Task: estimate the r2SCAN+rVV10 result for one Cu atom adsorbed on the (0001) face of Ru whose fcc hollows are saturated with H (unreacted adsorbed state) (remark: this method missed its lab check).
Answer: binding energy against the free atom (positive if bound) 2.81 eV

Q: What does r2SCAN give for N at an interstitial site next to N at a substitutional site (N$_{i}$–N$_{Si}$) in silicon (charge 0, C2 symmetry, local vibrational mode: the 3rd highest of 4, shared by the defect's N and N)?
A: The harmonic wavenumber is 727 cm-1, the harmonic wavenumber (64-site cell, one k-point) is 719 cm-1, the harmonic wavenumber (¹⁵N in place of ¹⁴N at both of the defect's N) is 709 cm-1 and the harmonic wavenumber (³⁰Si in place of ²⁸Si at a Si 1.77 Å from the defect's N) is 725 cm-1.

Task: estimate the PBEsol on rescaled r2SCAN geometries result for a free-standing 0.42 nm diameter [111] nanowire of Mo3Al (space group Pm-3n) (8 atoms per repeat, as Al2Mo6) (remark: this method missed its lab check on elements' work functions; partly reconstructed from the ideal cut).
Answer: work function 3.88 eV

Q: What does PBEsol give for P42/nmc tetragonal HfO$_{2}$, Be on 3.12% of cation sites, compensating O vacancies on 1.56% of O sites (in-plane lattice fixed to the polar phase's (111) plane at 0% biaxial strain, most stable orientation of this phase, one Hf$_{31}$BeO$_{63}$ special quasirandom structure) (remark: not checked against measurements; the tetragonal cell is distorted, and is tetragonal only on average; the atoms moved further after the cell was relaxed, which leaves some stress)?
A: The shortest edge of the pseudocubic cell is 5.055 Å, the middle edge of the pseudocubic cell is 5.067 Å and the longest edge of the pseudocubic cell is 5.168 Å.

Task: estimate the transition-state theory with Eckart tunneling on CCSD(T)//ωB97X-D3(BJ) result for the homogeneous gas reaction in which Ru(CO)$_{3}$ oxidatively adds N$_{2}$H$_{4}$ to afford Ru(NH$_{2}$)$_{2}$(CO)$_{3}$ (remark: the same calculation in ωB97M-V missed its lab check on rates; spin-contaminated; a lower saddle may exist; may be far slower at low pressure; its basis overbinds saddles with such heavy atoms, so the barrier is probably too low).
Answer: log10 of the rate constant in cm³ molecule⁻¹ s⁻¹ (100 °C, high-pressure limit) -11.6, log10 of the rate constant in cm³ molecule⁻¹ s⁻¹ (200 °C, high-pressure limit) -12.3, log10 of the rate constant in cm³ molecule⁻¹ s⁻¹ (300 °C, high-pressure limit) -12.7 and log10 of the rate constant in cm³ molecule⁻¹ s⁻¹ (400 °C, high-pressure limit) -12.9

Task: estimate the transition-state theory on HSE06-D3(BJ)//r2SCAN+rVV10 result for the reaction O-H* + Ru(cymene)(chd) → O-Ru(chd)(cymene·H)* (Ru(cymene)(chd) = (1,3-cyclohexadiene)(p-cymene)ruthenium) on amorphous Al$_{2}$O$_{3}$ with 7.2 OH/nm² (lateral cell area 1.11 nm², under 10 Pa of gas) (remark: r2SCAN+rVV10 missed its lab check on sticking probabilities; a lower path may exist; an approximate top, which may be no true saddle; crowded by its periodic images; includes a surface proton's move; one patch of a glass that a learned potential made; the product can fall back, so it assumes a further step that takes 1 s; the slab has a lower form).
Answer: log10 of the net rate per site in s⁻¹, ignoring competing reactions (150 °C) -18.6, log10 of the net rate per site in s⁻¹, ignoring competing reactions (250 °C) -17.2, log10 of the net rate per site in s⁻¹, ignoring competing reactions (350 °C) -16.9 and log10 of the net rate per site in s⁻¹, ignoring competing reactions (450 °C) -16.8

Task: estimate the HSE06-D3(BJ)//r2SCAN+rVV10 result for the reaction Ga(C2H5)* + F* + Zn(C2H5)2(g) → Ga(C2H5)2* + ZnF(C2H5)(g) at a top Ga atom (originally bonded to 3 F and 2 O) on fluorinated β-Ga2O3(010), with 11.6 F per nm² (1.37 nm² cell) (remark: not checked against measurements; a state may be metastable; the surface is metastable, as it has a lower form).
Answer: reaction energy of the ligand's uptake 0.69 eV

Task: estimate the rev-vdW-DF2 result for an ordered monolayer of the alcohol C18H38O (R-OH → RO* + H*, R = octadecyl, H* on a surface anion) on clean anatase TiO$_{2}$(101) surface (areal density 2.58 nm⁻², 1-molecule supercell) (remark: protons moved, so the layer isn't quite the equation's product).
Answer: number of gauche bonds in the tails 0 per cell, mean number of bonds to the surface 1 per molecule and bond length from the molecule's O to the surface's Ti 2.24 Å

Q: What does RPBE//rev-vdW-DF2 give for SiC adsorbed on Al/Ni-terminated NiAl(110) (remark: the same calculation in rev-vdW-DF2 missed its lab check)?
A: The formation energy (against CH4(g), SiH4(g) and H2(g)) is 2.68 eV.

Q: What does LAK on r2SCAN geometries give for a Ga atom (bonded to 4 O at 1.79 to 1.91 Å) in InGaZnO$_{4}$ in the amorphous phase (sample 5, generated by quenching, no defect introduced) (remark: such values missed their lab check; a learned potential made the glass)?
A: The quadrupole coupling C_Q of ⁷¹Ga is 21.8 MHz.

Task: estimate the HSE06 on r2SCAN geometries result for an O atom (bonded to 2 In and 2 Zn at 1.96 to 2.18 Å) in amorphous In-Zn-O with In:Zn = 1:3 (sample 4, generated by quenching, no defect introduced) (remark: such values missed their lab check; a learned potential made the glass).
Answer: quadrupole coupling C_Q of ¹⁷O -3.07 MHz

Task: estimate the HSE06 on r2SCAN geometries result for an In atom (bonded to 5 O; 2.93 Å from the defect) at interstitial H (charge +1; as a hydroxyl; nearest metals Zn at 2.3 Å, In at 2.6 Å, In at 2.8 Å, In at 2.9 Å and Zn at 3.2 Å) in amorphous In-Zn oxide (In:Zn = 1:2) (remark: such values missed their lab check, which had only other elements; a learned potential made the glass).
Answer: quadrupole coupling C_Q of ¹¹⁵In -88 MHz